Simulation summary

CCSD(T)//ωB97X-D3(BJ) gives the gas-phase dissociative ionization e⁻ + BH3(NHMe2) → BH2(NHMe2) + H⁺ + 2 e⁻ (remark: not checked against measurements) a thermochemical threshold energy at 0 K of 17.92 eV.

B2GP-PLYP-D3(BJ)//ωB97X-D3(BJ) predicts that the gas-phase dissociative ionization e⁻ + GeCl2(NH2)2 → GeCl(NH2)2 + Cl⁺ + 2 e⁻ (remark: not checked against measurements) has a thermochemical threshold energy at 0 K of 16.98 eV.